First-principles data

| Crystal | Symmetry | Functional | net spin moment [μ_B/atom] |
|---|---|---|---|
| NaLaMn<sub>2</sub>O<sub>6</sub> | Imma | DFT-PBE | 0.00 |
| Mg2AsN3 | Cc | DFT-r2SCAN | 0.00 |
| MgSn2Cl6 | R3 | r²SCAN+rVV10 | 0.00 |
| Li<sub>2</sub>MgPd | Fm-3m | DFT-PBE | 0.00 |